Crystal; System; Theory; Result
fluorinated monoclinic HfO2(-111), with 18.3 F per nm²; recoil ejection of HfF from the surface, kick along the outward normal to the group HfF as a whole, which has 3 Hf-O and 4 Hf-F bonds to the surface and whose Hf lies 1.78 Å below the highest atom, 1.31 nm² cell at 0 K; r2SCAN; "mean length of its Hf-O bonds to the surface (before the kick) 2.10 Å; mean length of its Hf-F bonds to the surface (before the kick) 2.28 Å; Hf-F bond length within the group (before the kick) 1.88 Å; total Bader charge of the group (before the kick) 2.09 e; Bader charge of the kicked Hf (before the kick) 2.73 e; mean Bader charge of the F bonded to it (before the kick) -0.74 e"
hydroxylated α-cristobalite SiO2(101) (single silanols, 4.9 OH/nm²); reaction O-H* + SiMe(OMe)3 + H2O → O-SiMe(OMe)2* + MeOH + H2O (first ligand exchange), simulation box cross-sectional area: 1.63 nm2; r2SCAN+rVV10; "highest occupied level of the slab (after the step, with any gaseous product gone, relative to vacuum) -7.09 eV; lowest unoccupied level of the slab (after the step, with any gaseous product gone, relative to vacuum) -1.28 eV; change in the cell's outward dipole (after the step, with any gaseous product gone, from the surface before the step) 0.28 e Å"